When a substitutional Al impurity at the Ga site in AgZnGa (P3m1, #156) (1/9 substitution) is calculated with DFT-LDA (remark: doubtful), the DOS near E_F (about ±0.4 eV) is 0.336 states/eV per atom. We ran GGA-PBEsol on AgBiOSe (P4/nmm, #129) and found that its lowest optical phonon frequency at Γ (imaginary shown as negative) is 38.72 cm^-1. We ran RS-DDH on Sr2CuO2At (R-3m, #166) and found that its computed largest eigenvalue gap in the neighborhood of the Fermi level is 3.943 eV and its computed energy gap between occupied and unoccupied states is 3.943 eV. When SrCaNCl (R3m, #160) is calculated with GGA-PBEsol, the lowest optical phonon frequency at Γ (imaginary shown as negative) is 114.9 cm^-1.